Computed values

According to HSE06, CuAgCl6 (space group P312) has a DOS within ~0.2 eV of E_F of 0.476 states/eV per atom.
According to HSE06, Ru2Mo3Cr (space group R-3m) (remark: doubtful) has a DOS within ~0.2 eV of E_F of 0.518 states/eV per atom.
At the TPSS level, Ba2CdCu (space group R3m) (on the lattice of Ba2AgCu) shows a DOS within ~0.2 eV of E_F of 0.863 states/eV per atom and a mean Fermi speed of 3.857 10⁵ m/s.
At the BEEF-vdW level, ordered Ta0.5Nb1.5Ni (space group Amm2) (-0.8% (100) biaxial strain) shows a DOS within ~0.2 eV of E_F of 0.855 states/eV per atom, an energy relative to the unstrained structure of 0.985 meV/atom and an average in-plane normal stress (+ tensile, − compressive) of -1.076 GPa.
At the r²SCAN level, ScCaS2 (space group P4/mmm) shows a DOS within ~0.2 eV of E_F of 0.357 states/eV per atom, a mean Fermi speed of 6.189 10⁵ m/s, an isotropically averaged Drude plasma energy of 4.460 eV, a bare in-plane plasma frequency ω_p,ab of 4.515 eV, an unscreened plasma frequency along c of 4.347 eV and a (ρλ)_avg over directions of 16.25 10⁻¹⁶ Ω m².
According to MS-B86bl, Ti4N5 (space group I4/m) has a DOS within ~0.2 eV of E_F of 0.220 states/eV per atom.
According to r²SCAN, InZnRh2 (space group P4/mmm) has a DOS within ~0.2 eV of E_F of 0.312 states/eV per atom and a mean Fermi speed of 6.365 10⁵ m/s.
At the PBEsol level, ordered Hf1.5Ti0.5Rh (space group P4mm) shows a DOS within ~0.2 eV of E_F of 0.705 states/eV per atom.
At the MS-B86bl level, Zn2PdAg (space group P4/mmm) shows a DOS within ~0.2 eV of E_F of 0.329 states/eV per atom.
At the r²SCAN level, VRu2Ta2N5 (space group P-6m2) shows a DOS within ~0.2 eV of E_F of 0.616 states/eV per atom.
According to HSE06, Sc3C2 (space group R-3m) has a DOS within ~0.2 eV of E_F of 0.196 states/eV per atom.
At the optB88-vdW level, ordered Sr0.5Ca0.5N2 (space group C2) (+1% [010] uniaxial strain) shows a DOS within ~0.2 eV of E_F of 0.455 states/eV per atom.